First-principles data

| Formula | System | Functional | Remark | Si 2p core-level shift (CLS) referenced to the same atom in the defect-free cell [eV] |
|---|---|---|---|---|
| Si(110) with an overlayer of SiO2 | Si atom (bonded to 4 Si at 2.35 to 2.36 Å; 3.0 Å from the defect's centre; 6.5 Å into the Si from the interface) at interstitial H (charge +1; 7.6 Å into the Si from the interface) in a stack | HSE06 ΔSCF | atoms' shifts narrowly missed their lab check; one small model of the interface; the frozen core made Si's shifts 12% too large in test molecules | 0.41 |